Simulation summary

Mg on Si's site next to Mg on Si's site in beta-Si3N4 (P63/m) (charge -2, C1 symmetry, local vibrational mode: the 2nd highest of 2 found about its light atoms, mostly of atoms other than the defect's Mg) was studied in RPBE at r2SCAN's lattice (remark: the defect has a further local mode, which wasn't calculated; further local modes may be missing), where its harmonic frequency ω equals 1192 cm^-1. Within r2SCAN ΔSCF on r2SCAN+rVV10 geometries, a Zr atom (in C4H12N2Zr; bonded to 2 N, and to 2 O of the surface) of the adsorbed product of the step O-H* + O-Zr(NMe2)3* → (O)2Zr(NMe2)2* + HNMe2 (earlier: Zr(NMe2)4 binds at O-H and loses NMe2 as HNMe2) on a-SiO2 functionalized with OH at 4.1 groups/nm² (coverage 0.69 × 10¹⁴ cm⁻²) (remark: not checked against measurements; one small patch, and a learned potential made the glass; the surface is metastable, as it has a lower form; the product may have lower forms; less sure for a transition metal in a compound) is found to have a core-level Zr 3d5/2 binding-energy shift (relative to Zr bonded to 4 N in gaseous Zr(NMe2)4) of 1.55 eV, an initial-state part of the Zr 3d5/2 shift (relative to Zr bonded to 4 N in gaseous Zr(NMe2)4) of 1.85 eV and a final-state (screening) part of the Zr 3d5/2 shift (relative to Zr bonded to 4 N in gaseous Zr(NMe2)4) of -0.30 eV. Within optB88-vdW//rev-vdW-DF2, the reaction Ti(N(CH3)2)2(Cp)* → Ti(N(CH3)2)2* + (Cp)* on Si-terminated C54-TiSi2(111) (remark: the same calculation in rev-vdW-DF2 missed its lab check; the barrier may be too low, as DFT didn't follow the whole path; DFT didn't follow the whole path) is found to have an activation energy from the adsorbed reactant of 1.27 eV. the reaction star-C4* → CCC* + C* on Al-terminated γ-TiAl(110) (star-C4: three bare carbon atoms around a fourth) was studied in r2SCAN+rVV10//rev-vdW-DF2 (remark: the same calculation in rev-vdW-DF2 missed its lab check; the slab's lower magnetic state isn't used), where its activation energy from the adsorbed reactant equals 1.15 eV. the reaction MoCp(CO)2(NO)* + O* → Mo(cyclo[CCHCHCHCH])(CO)2(NO)* + OH* on Mo(111) was studied in r2SCAN+rVV10//rev-vdW-DF2 (remark: the same calculation in rev-vdW-DF2 missed its lab check; further bonds break past the saddle), where its activation barrier with respect to the separately adsorbed reactants equals 1.25 eV. the formation of In(N(CH3)2)(CH3)2 and SiH3CH3 from In(CH3)3 and SiH3N(CH3)2 by gas-phase ligand exchange was studied in r2SCAN-D4//ωB97X-D3(BJ) (remark: not checked against measurements), where its H(products) − H(reactants) at 298 K equals -1.4 kJ/mol. Within ωB97M-V/C-PCM//B3LYP-D4, the aqueous cleavage of the Si-O bond of Si(OH)3-OSiF3 (a cluster model of SiO2) by water (3 further explicit waters, in pure water, associative path) (remark: this method missed its lab check; in ωB97M-V/SMD it lies below a neighboring minimum, so is no barrier from that side) is found to have a G_rel of the 2nd TS (H transfer, 25 °C, reference: reactants at infinite separation) of 50.6 kJ/mol. Within LDA, layered hexagonal GaN (held flat) where O fills 12.5% of the anion sites and compensating vacancies fill 4.17% of the cation sites (Ga46N42O6 cell at its equilibrium lattice parameters) (remark: not checked against measurements) is found to have a lattice parameter a of 3.282 Å and a c-axis lattice constant of 4.617 Å. The reaction B-O + H2O → B-OH + H-O of one molecule with one B-O bond in borophosphosilicate glass (BPSG) with 3 B and 2 P atoms per 14 Si atoms (Si28B6P4O75 cell) (single representative site, bond length 1.37 Å, bond angle 138° at the leaving O, nearest neighbors 3 O for the attacked B and 1 B and 1 Si for the leaving O) was studied in transition-state theory on r2SCAN+rVV10 (remark: not checked against measurements; the glass is a bond-switching model; may be several orders of magnitude too high; no tunnelling or back reaction), where its log₁₀ k (k in s⁻¹, from the reactant complex, 25 °C) equals -9.1 and its log₁₀ of the pseudo-first-order rate constant per bond in s⁻¹, in equilibrium with gas at 1 bar and 25 °C equals -9.1. Si-O bond breaking by HF(aq) in SiO2 modeled as a Si(OSiH3)(OH)2-OSiH3 cluster (3 additional explicit water molecules, 1 M etchant, associative mechanism) was studied in r2SCAN-D4/SMD//B3LYP-D4 (remark: this method missed its lab check; the change with temperature is unreliable), where its log10(k_Eyring/s⁻¹) per bond at 80 °C with 1 mol/L etchant equals 4.1. The Al_Ru-H_i pair in Ru (P63/mmc, No. 194) (3.54 Å pair in a 96-site cell, 2 host atoms common to both first shells, H–Ru coordination number 6) was studied in RPBE on rescaled r2SCAN geometries (remark: not checked against measurements), where its binding energy (positive for attraction) equals 0.017 eV. the reaction NH2* + O* → NH* + OH* on Co/Si-terminated CoSi(100) was studied in harmonic transition-state theory on optB88-vdW//rev-vdW-DF2 (remark: the same calculation in rev-vdW-DF2 missed its lab check on barriers), where its lg(kf/s⁻¹) at 200 °C, site-normalised, unit coverages equals 1.8, its lg(kf/s⁻¹) at 300 °C, site-normalised, unit coverages equals 3.8, its lg(kf/s⁻¹) at 400 °C, site-normalised, unit coverages equals 5.2 and its 300 °C reverse rate constant per site at unit coverages, log10(k/s⁻¹) equals 7.2. Y3Pd4 (R-3) (r2SCAN structure) was studied in PBEsol, where its a-axis ρ₀λ figure of merit in the constant-mean-free-path approximation equals 27.3 ×10⁻¹⁶ Ω m², its ρλ along the c axis at constant λ equals 22.3 ×10⁻¹⁶ Ω m² and its ρ×λ figure of merit (constant mean free path, from the isotropic average of the conductivity tensor) equals 25.4 ×10⁻¹⁶ Ω m². Within rev-vdW-DF2, As in place of one Ti atom 2.2 Å below the TiN(100) surface is found to have a height of the arsenic atom over the uppermost atoms of the pristine surface of -2.07 Å, an off-site relaxation distance of arsenic of 0.13 Å, an As–N NN distance of 2.04 Å, an AIM atomic charge q_As of 1.45 e and a maximal displacement magnitude among host atoms of 0.08 Å. C2H4 adsorbate on Mo3Si(110), Si-terminated was studied in rev-vdW-DF2, where its closest C(ads)–Mo(surf) contact equals 2.21 Å, its closest C(ads)–Si(surf) contact equals 2.10 Å, its longest carbon-hydrogen bond length in the adsorbate equals 1.10 Å and its C–C bond length in the adsorbate equals 1.47 Å. Within r2SCAN, zinc blende GaN co-doped with 4.17% Mg and 2.08% Nb on the cation sites (stress-free, Ga45Mg2NbN48 SQS supercell, one configuration) (remark: not checked against measurements) is found to have an energy difference from the wurtzite phase, E − E_wurtzite of 25.9 meV per formula unit. Within ωB97M-V//ωB97X-D3(BJ), the unimolecular dissociation pathway AlCl2(SH)⁻ → SH⁻ + AlCl2 in vacuum (remark: not checked against measurements) is found to have a D(0 K) of 2.80 eV. interstitial H in non-crystalline In-Ga oxide of metal ratio In:Ga = 3:1 (q = +1, O–H group with O–In = 2.18, 2.20, 2.24 Å and H···O = 1.49 Å to the next O) was studied in r2SCAN (remark: a learned potential made the glass; this method's wavenumbers just missed their lab check), where its ν_O-H (harmonic) equals 2579 cm^-1, its d(O–H) equals 1.022 Å and its QTAIM charge of H equals 0.62 e. the reaction SiF2I* → SiFI* + F* on Ru/Si-terminated CsCl-type RuSi(110) was studied in RPBE//rev-vdW-DF2, where its activation energy from the adsorbed reactant equals 1.25 eV. ZrO2:Bi (Pca2₁, 18.8% cation-site substitution, 4.69% of O sites vacant for charge balance) (at zero stress, single quasirandom Zr26Bi6O61 supercell without domain walls, tensor axes: 1 long axis, 3 along P (P = 0 in fluorite)) was studied in HSE06 (remark: not checked against measurements; a more distorted form of the stress-free polar phase is lower), where its elastic constant C44 equals 64 GPa, its elastic constant C55 equals 33 GPa and its elastic constant C66 equals 76 GPa. A Zn atom (bonded to 4 O; 3.66 Å from the defect) at interstitial H (charge -1; as H on metal; nearest metals Zn at 1.6 Å, Ga at 1.7 Å, Zn at 3.0 Å, Zn at 3.2 Å and Ga at 3.3 Å) in glassy InGaZnO4 was studied in r2SCAN (remark: such values missed their lab check; a learned potential made the glass; usually not the lowest form at this charge), where its zinc-67 quadrupolar coupling C_Q equals -28.3 MHz and its asymmetry parameter η of the electric field gradient tensor equals 0.70. Within r2SCAN + spin-orbit coupling + Boltzmann transport with a constant mean free path, HfMoGe (Pnma, No. 62) (DFT-r2SCAN optimised structure, b0 < a0 < c0) (remark: the same calculation in r2SCAN missed its lab check) is found to have an effective carrier density derived from the magnitude of the averaged Hall coefficient at 295 K of 4.87 ×10²² cm⁻³ and a Hall mobility per nm of mean free path at 295 K of 0.510 cm2/V·s. Within rev-vdW-DF2//r2SCAN+rVV10, the ligand transfer F* + BCl3 → Cl* + BFCl2, which hands Cl to a top Hf atom (originally bonded to 5 F and 3 O; already with 1 Cl in place of as many F) on fluorinated m-HfO2(-111) with 18.3 F/nm² (surface unit cell of 1.31 nm²) (remark: r2SCAN+rVV10 missed its lab check on barriers; a lower path may exist; a surface atom is also pulled from its site; the starting surface has a lower form; the surface is metastable, as it has a lower form) is found to have a barrier height measured from the adsorbed state of 0.83 eV, an ETS − E_separated reactants of 0.51 eV, an activation energy of the reverse reaction, measured from the adsorbed products of 0.85 eV and an overall activation energy with desorption included, taken as the largest climb from any state to a later one of 0.83 eV. An ordered monolayer of the phosphonic acid C8H19O3P (R-PO(OH)2 → RPO3H* + ½ H2, R = octyl) on pristine Ir(111) (molecules packed at 5.24 per nm², 1 to a cell) was studied in r2SCAN+rVV10 on rev-vdW-DF2 geometries (remark: this kind of calculation missed its lab check; such changes were mostly too negative), where its work function change upon coating equals -2.72 eV.